Calculated properties

| Compound | Symmetry | Case | Functional | Average volume per atom [Å³/atom] |
|---|---|---|---|---|
| Nb2Se5 | I4/mmm | - | DFT (LDA) | 38.2 |
| HfTiCl8 | P2, monoclinic | - | PBE+D3(BJ) | 26.2 |
| Ru2PtCoAl2 | P4mm, tetragonal | - | SevenNet-0 (machine-learned potential) | 13.5 |
| MgZn5O6 | P31m, trigonal | ε_biax = +2% in the (10-10) plane | PET-OMAD-S (machine-learned potential) | 12.0 |